Calculations on Ti-doped Al(111) (one substitutional Ti in the topmost layer) with BEEF-vdW on rescaled rev-vdW-DF2 geometries (remark: the same calculation in rev-vdW-DF2 missed its lab check on pure metals) yield a substitutional formation energy E_form (Ti supplied by solid titanium, Al removed to solid aluminum) of -0.71 eV and an E_seg (vs. equivalent site 4.7 Å deep, negative when this site is preferred) of 0.55 eV.
Calculations on the reaction GaCH3(g) + H* → GaH(CH3)* (insertion in a surface bond) at a surface Ge atom next to Si on H-covered Si(001)-2×1 (2.36 nm² cell) with r2SCAN+rVV10 yield a TS bond length of the new Ga-Ge bond of 2.91 Å, a TS bond length of the new Ga-H bond of 1.62 Å, a TS bond length of the scissile Ge-H bond of 1.99 Å and a lower bound on the magnitude of the unstable-mode frequency at the transition state of 547 cm-1.
With ωB97M-V//ωB97X-D3(BJ), we obtain for the gas-phase electron-impact dissociative ionization Ni(CO)(PF₃) + e⁻ → CO⁺ + Ni(PF₃) + 2e⁻ (remark: not checked against measurements) a minimum energy thermochemically required for the reaction at 0 K of 15.89 eV.
With RPBE + transition-state theory with r2SCAN vibrations, we obtain for PtAl₂ (Fm3̄m) (0.2 at.% Al-rich) (remark: the same calculation in r2SCAN missed its lab check on diffusion in compounds; a lower path may exist) an activation energy for net-transport (not tracer) diffusion of Pt at 300 °C of 2.91 eV, a log10 of the mass-transport (non-tracer) diffusion coefficient of Pt in cm²/s at 100 °C of -43.7, a log10 of the mass-transport (non-tracer) diffusion coefficient of Pt in cm²/s at 300 °C of -29.8 and a log10 of the mass-transport (non-tracer) diffusion coefficient of Pt in cm²/s at 400 °C of -26.0.
With r2SCAN+rVV10, we obtain for trimethylaluminium adsorbed on a full inhibitor layer of acetic acid (bound by AcOH → C2H3O2* + ½ H2; 7.4 per nm²), less one molecule per cell, on bare W(110) (1.48 nm² cell) (remark: a better pose may have been missed; the inhibitors move aside, over an unknown barrier) a shortest C–W distance between the molecule and the surface (C in the molecule, W in the surface) of 2.67 Å, a minimum interatomic distance between Al of the adsorbed molecule and O of the inhibitor layer of 1.94 Å, a vertical position of the precursor's Al atom relative to the topmost non-hydrogen atom of the unperturbed layer, positive above of -0.3 Å and a net Bader charge of the adsorbed molecule of 0.10 e.
With PBEsol + Boltzmann transport with a constant mean free path, we obtain for Sc₂Ir (Fd3̄m) (relaxed using the r2SCAN functional) (remark: not checked against measurements) a three-axis-averaged transverse orbital Δρ/ρ(0) at Bℓ = 100 T nm (ℓ the mean free path) of 2.6 %, a three-axis-averaged transverse orbital Δρ/ρ(0) at Bℓ = 1000 T nm (ℓ the mean free path) of 61 %, an orbital magnetoresistance with field parallel to current (average of three axes, B times mean free path = 100 T nm) of 1.2 % and an orbital magnetoresistance with field parallel to current (average of three axes, B times mean free path = 1000 T nm) of 17 %.
Calculations on the exchange reaction TiBr₄(g) + Zn(C₂H₅)₂(g) → Ti(C₂H₅)Br₃(g) + Zn(C₂H₅)Br(g) with PBE0-D3(BJ)//ωB97X-D3(BJ) (remark: not checked against measurements) yield an enthalpy change of the reaction at 298 K of -31.1 kJ mol⁻¹.
With transition-state theory on HSE06-D3(BJ)//r2SCAN+rVV10, we obtain for the reaction O-H* + Mo(NMe2)4 → O-Mo(NMe2)3* + HNMe2 (Mo(NMe2)4 = tetrakis(dimethylamido)molybdenum) on Cu native-oxide surrogate, Cu₂O(100) with 5.6 bridging OH per square nanometer (at a gas pressure of 10 Pa, in a 1.43 nm² simulation cell) (remark: r2SCAN+rVV10 missed its lab check on sticking probabilities) a base-10 logarithm of the per-site net rate in s⁻¹ at 150 °C, assuming no competing reactions of 3.8, a base-10 logarithm of the per-site net rate in s⁻¹ at 250 °C, assuming no competing reactions of 2.8, a base-10 logarithm of the per-site net rate in s⁻¹ at 350 °C, assuming no competing reactions of 1.9 and a base-10 logarithm of the per-site net rate in s⁻¹ at 450 °C, assuming no competing reactions of 1.1.
Calculations on an O atom (bonded to 1 In, 1 Ga and 1 Zn at 1.84 to 2.12 Å) in amorphous mixed oxide of indium, gallium and zinc in the atomic proportions 5:1:3 (quenched structure 2, no defects) with DFT (r2SCAN) (remark: such values missed their lab check; a learned potential made the glass) yield a ¹⁷O quadrupolar coupling constant C_Q of 4.90 MHz and an EFG asymmetry parameter η of 0.29.
With r2SCAN-D4//PBE0-D3(BJ), we obtain for the gas-phase reaction GeCl3(O2CH) → GeHCl3 + CO2 (remark: not checked against measurements) a ΔH‡ (298 K), one step of 176.0 kJ mol⁻¹.
Calculations on gaseous MoOCl(OtBu) (name: (tert-butoxo)chlorooxomolybdenum) with binary-encounter-Bethe (BEB) theory on Hartree-Fock orbitals with an ωB97M-V threshold (remark: not checked against measurements; Hartree-Fock's electronic state may differ from DFT's) yield a kiz (Maxwellian, Te = 2 eV) of 2.8e-16 m³/s, a kiz (Maxwellian, Te = 3 eV) of 2.6e-15 m³/s, a kiz (Maxwellian, Te = 5 eV) of 2e-14 m³/s and a kiz (Maxwellian, Te = 10 eV) of 1.2e-13 m³/s.
With rev-vdW-DF2, we obtain for cyclo[CH2CH2CH2CH2CH] adsorbed on Si-terminated MnP-type RhSi(011) (axes b < a < c) a net atoms-in-molecules (AIM) charge of the adsorbate of -0.61 e, a ΔΦ upon adsorption (1 adsorbate per 1.58 nm²) of -0.23 eV and a highest adsorbate normal-mode frequency (harmonic approximation) of 2988 cm-1.
With RPBE, we obtain for interfacial Pt at coincident Cu(111)/Ru(0001) (1 solute per 0.72 nm², 13:12 surface unit cell match, twist angle 16.1°, Ru strain -2.7% and -2.7%) (remark: the same calculation in r2SCAN missed its lab check; an idealized interface, with no sites tried inside the Ru; the conductor would break within itself first) a Rice-Wang ΔW_sep per solute, solute retained on the cleaved Cu surface (< 0 embrittling) of -0.08 eV.
Calculations on the reaction O-H* + HfCp(NMe2)3 → O-Hf(C5H5)(NMe2)2* + HNMe2 (HfCp(NMe2)3 = (cyclopentadienyl)tris(dimethylamido)hafnium) at a full inhibitor layer of acetylacetone (enol) (bound by Hacac + OH* → C5H7O2* + H2O; 3.3 per nm²), less one molecule per cell, on amorphous HfO2 with 6.7 OH per nm² (1.19 nm² cell, gas at 10 Pa) with transition-state theory on rev-vdW-DF2//r2SCAN+rVV10 (remark: not checked against measurements; a surface atom is drawn up, over an unknown barrier; an unconfirmed saddle; one patch of a glass that a learned potential made; with estimated vibrations) yield an Arrhenius activation energy for reaction from the adsorbed state (250 °C) of 1.45 eV, a common logarithm of the forward reaction rate coefficient (per second, from the adsorbed state) at 250 °C of -3.4, a log10 of the back-reaction rate constant in s⁻¹ at 250 °C of 11.5 and a log10 of the reaction probability per impingement at T = 250 °C of -17.4.
With hybrid DFT (HSE06), we obtain for wurtzite Ga0.75Sc0.25N with Gd on 16.7% of the cation sites (stress-free, one quasi-random Ga28Sc12Gd8N48 cell) (remark: not checked against measurements) a kt2 (electromechanical coupling) of 13.6 %.
Calculations on the reaction O-H* + RuCpEt(CO)2 → O-RuEt(CO)2* + CpH (RuCpEt(CO)2 = dicarbonyl(cyclopentadienyl)(ethyl)ruthenium) on methylated amorphous SiO₂ as a model for SiOCH, with 2.8 Si–CH₃ nm⁻² and 1.4 OH nm⁻² (at a gas pressure of 10 Pa, in a 1.45 nm² simulation cell) with transition-state theory on rev-vdW-DF2//r2SCAN+rVV10 (remark: not checked against measurements; one patch of a glass that a learned potential made; the slab may have a lower form) yield an Arrhenius-form activation energy for release of the gaseous product from the surface at 250 °C of 0.79 eV and a log10[k_des(product) (s⁻¹)] at 250 °C of 9.9.
With r2SCAN+rVV10, we obtain for (2,4-dimethylpentadienyl)(ethylcyclopentadienyl)ruthenium adsorbed on a full inhibitor layer of acetylacetone (enol) (bound by Hacac + NH2* → C5H7O2* + NH3; 3.4 per nm²) on amorphous Si3N4 with 4.3 NH2 and 4.3 NH per nm² (1.16 nm² cell) (remark: not checked against measurements; one patch of a glass that a learned potential made; the slab has a lower form) a molecular ΔE_ads (negative for binding) of -0.75 eV.
Calculations on an O atom (bonded to 2 In and 1 Ga; 3.97 Å from the defect) at interstitial H (charge -1; as H on metal; nearest metals Zn at 1.7 Å, In at 1.9 Å, Zn at 2.7 Å, In at 2.9 Å and Ga at 3.3 Å) in InGaZnO₄ in the amorphous state with DFT (r2SCAN) (remark: such values missed their lab check; a learned potential made the glass; usually not the lowest form at this charge; includes a lasting rearrangement of the glass) yield a ¹⁷O quadrupolar coupling constant C_Q of 5.23 MHz and an EFG asymmetry parameter η of 0.31.
With LC-ωPBE-D3(BJ)/SMD//B3LYP-D4, we obtain for the aqueous cleavage of the Zr-N bond of Zr(OH)3-NHZr(OH)3 (a cluster model of the oxidised surface of a nitride of Zr) by HF with H3O⁺ (3 further explicit waters, etchant at 1 mol/L, its parts already together, a path on which the metal first binds the new group) (remark: this method missed its lab check; the change with temperature is unreliable; rough, as its top isn't a saddle; the metal has fewer neighbors than in many solids, so may react far more easily than its film; the metal may hold too few waters; ωB97M-V's barriers on metals are below measured ones; forms with a further bridge, which can be much lower, were left out) a base-10 logarithm of the per-bond Eyring rate in s⁻¹ at 80 °C and a pre-associated etchant concentration of 1 mol L⁻¹ of 4.2.
Calculations on an O atom (bonded to 1 In, 1 Ga and 1 Zn; 3.17 Å from the defect) at interstitial H (charge -1; as a hydroxyl; nearest metals Ga at 2.3 Å, Zn at 2.5 Å, Zn at 2.5 Å, Zn at 2.5 Å and Ga at 2.6 Å) in amorphous mixed oxide of indium, gallium and zinc in the atomic proportions 4:2:3 with HSE06 on r2SCAN geometries (remark: such values missed their lab check; a learned potential made the glass; it may ionize in a larger cell; metals trap two of the electrons, and in HSE06 such forms are almost never as stable as charge +1) yield a ¹⁷O quadrupolar coupling constant C_Q of 5.83 MHz.
Calculations on the reaction O-H* + Hf(NO3)4 → O-Hf(NO3)3* + HNO3 on amorphous Al2O3 with 7.2 OH per nm² (1.11 nm² cell, gas at 10 Pa) with transition-state theory on ωB97M-V//r2SCAN+rVV10 (remark: not checked against measurements; one patch of a glass that a learned potential made; other bonds change too; the slab has a lower form) yield an Arrhenius-form activation energy for release of the gaseous product from the surface at 250 °C of 0.57 eV and a log10[k_des(product) (s⁻¹)] at 250 °C of 11.0.
With DFT (r2SCAN), we obtain for the 13 O atoms (those within 4 Å of the defect) at an O vacancy (charge 0; the missing O was bonded to 4 In; nearest metals In at 1.6 Å, In at 1.8 Å, In at 2.2 Å, In at 2.5 Å and In at 3.6 Å) in In₂O₃ in the amorphous state (remark: not checked against measurements; a learned potential made the glass) a mean O 1s ΔBE (initial state, same atoms, defective minus defect-free) of 0.01 eV.
With RPBE//rev-vdW-DF2, we obtain for Ir(CO)₂* → Ir(CO)* + CO* on Ir(111) an activation energy (Ea) relative to the adsorbed reactant state of 0.43 eV.
Calculations on CaZnSn (P6₃mc) (relaxed using the r2SCAN functional) with LAK yield a ρ₀λ product along a (constant mean free path approximation) of 81.5 ×10⁻¹⁶ Ω m², a (ρ₀λ)_c, constant mean free path of 157 ×10⁻¹⁶ Ω m² and a ρ0λ from the directionally averaged conductivity in the constant-mean-free-path approximation of 97.1 ×10⁻¹⁶ Ω m².